Calculated properties

crystal	space group	theory	remark	result
Mg2 Ni1 O3	C2/m, No. 12	Boltzmann equation in r2SCAN+U	without scattering by spins	κ$_{lat}$ anisotropy ratio (max/min) at 300 K from BTE calculations using r2SCAN with a Hubbard U correction 1.20; r2SCAN+U BTE phonon thermal conductivity κ$_{ph}$ in the direction of poorest heat conduction at 300 K 22.61 W/mK; κ$_{l}$,avg at T = 300 K from r²SCAN+U 24.24 W/mK
O6 Ti1 V2	Cm, No. 8	Boltzmann equation in r2SCAN+U	without scattering by spins	κ$_{lat}$ anisotropy ratio (max/min) at 300 K from BTE calculations using r2SCAN with a Hubbard U correction 1.77; r2SCAN+U BTE phonon thermal conductivity κ$_{ph}$ in the direction of poorest heat conduction at 300 K 6.24 W/mK; κ$_{l}$,avg at T = 300 K from r²SCAN+U 8.90 W/mK
F11 Li4 O1 V3	P1, No. 1	Boltzmann equation in r2SCAN+U	without scattering by spins	κ$_{lat}$ anisotropy ratio (max/min) at 300 K from BTE calculations using r2SCAN with a Hubbard U correction 1.32; r2SCAN+U BTE phonon thermal conductivity κ$_{ph}$ in the direction of poorest heat conduction at 300 K 1.78 W/mK; average lattice thermal conductivity at 300 K from the Boltzmann transport equation with r2SCAN+U 2.10 W/mK; r2SCAN+U direction-averaged lattice thermal conductivity κ$_{L}$ for 50 nm grains at 300 K 1.7 W/mK
triclinic NiV$_{2}$O$_{6}$	-	Boltzmann equation in r2SCAN+U	without scattering by spins	κ$_{lat}$ anisotropy ratio (max/min) at 300 K from BTE calculations using r2SCAN with a Hubbard U correction 1.47; r2SCAN+U BTE phonon thermal conductivity κ$_{ph}$ in the direction of poorest heat conduction at 300 K 4.65 W/mK; κ$_{l}$,avg at T = 300 K from r²SCAN+U 5.79 W/mK
Fe1 Ir1 O4	I4$_{1}$md, No. 109	Boltzmann equation in r2SCAN+U	without scattering by electrons or spins	κ$_{lat}$ anisotropy ratio (max/min) at 300 K from BTE calculations using r2SCAN with a Hubbard U correction 1.07; r2SCAN+U BTE phonon thermal conductivity κ$_{ph}$ in the direction of poorest heat conduction at 300 K 17.60 W/mK; κ$_{l}$,avg at T = 300 K from r²SCAN+U 18.5 W/mK
Cu1 Fe1 O6 Pb2 Sr2	Pnc2, No. 30	Boltzmann equation in r2SCAN+U	without scattering by spins	κ$_{lat}$ anisotropy ratio (max/min) at 300 K from BTE calculations using r2SCAN with a Hubbard U correction 1.53; r2SCAN+U BTE phonon thermal conductivity κ$_{ph}$ in the direction of poorest heat conduction at 300 K 1.36 W/mK; κ$_{l}$,avg at T = 300 K from r²SCAN+U 1.77 W/mK
O4 Ti2 V1	Fdd2, No. 43	Boltzmann equation in r2SCAN+U	without scattering by spins	κ$_{lat}$ anisotropy ratio (max/min) at 300 K from BTE calculations using r2SCAN with a Hubbard U correction 1.53; r2SCAN+U BTE phonon thermal conductivity κ$_{ph}$ in the direction of poorest heat conduction at 300 K 8.41 W/mK; average lattice thermal conductivity at 300 K from the Boltzmann transport equation with r2SCAN+U 10.31 W/mK
Ni1 O5 Ti2	Cmcm, No. 63	Boltzmann equation in r2SCAN+U	without scattering by spins	κ$_{lat}$ anisotropy ratio (max/min) at 300 K from BTE calculations using r2SCAN with a Hubbard U correction 1.08; r2SCAN+U BTE phonon thermal conductivity κ$_{ph}$ in the direction of poorest heat conduction at 300 K 8.63 W/mK; average lattice thermal conductivity at 300 K from the Boltzmann transport equation with r2SCAN+U 8.87 W/mK; r2SCAN+U direction-averaged lattice thermal conductivity κ$_{L}$ for 20 nm grains at 300 K 3.53 W/mK
Mg1 Ni1 O2	P4/mmm, No. 123	Boltzmann equation in r2SCAN+U	without scattering by spins	κ$_{lat}$ anisotropy ratio (max/min) at 300 K from BTE calculations using r2SCAN with a Hubbard U correction 1.04; r2SCAN+U BTE phonon thermal conductivity κ$_{ph}$ in the direction of poorest heat conduction at 300 K 43.15 W/mK; κ$_{l}$,avg at T = 300 K from r²SCAN+U 44.3 W/mK
As2 Ni1 O6	P$\bar{3}$1m, No. 162	Boltzmann equation in r2SCAN+U	without scattering by spins	κ$_{lat}$ anisotropy ratio (max/min) at 300 K from BTE calculations using r2SCAN with a Hubbard U correction 1.73; r2SCAN+U BTE phonon thermal conductivity κ$_{ph}$ in the direction of poorest heat conduction at 300 K 15.09 W/mK; average lattice thermal conductivity at 300 K from the Boltzmann transport equation with r2SCAN+U 22.41 W/mK; r2SCAN+U direction-averaged lattice thermal conductivity κ$_{L}$ for 20 nm grains at 300 K 7.11 W/mK
Mg1 O10 V5	P1, No. 1	Boltzmann equation in r2SCAN+U	without scattering by spins	κ$_{lat}$ anisotropy ratio (max/min) at 300 K from BTE calculations using r2SCAN with a Hubbard U correction 1.69; r2SCAN+U BTE phonon thermal conductivity κ$_{ph}$ in the direction of poorest heat conduction at 300 K 2.44 W/mK; κ$_{l}$,avg at T = 300 K from r²SCAN+U 3.49 W/mK
Li3Ni4SbO8	C2/m	Boltzmann equation in r2SCAN+U	without scattering by spins	κ$_{lat}$ anisotropy ratio (max/min) at 300 K from BTE calculations using r2SCAN with a Hubbard U correction 1.53; r2SCAN+U BTE phonon thermal conductivity κ$_{ph}$ in the direction of poorest heat conduction at 300 K 3.09 W/mK; average lattice thermal conductivity at 300 K from the Boltzmann transport equation with r2SCAN+U 3.86 W/mK